Computed values

compound; case; functional; shortest Hf-Mo distance from the solute [Å]; Bader charge of the Hf solute [e]; Voronoi volume of the Hf solute [Å³]
hafnium at the Σ19 (116)[11̄0] symmetric tilt boundary of body-centered cubic Mo; preferred segregation site, areal solute density 1/0.61 nm⁻²; DFT-r2SCAN; 2.74; 1.47; 20.7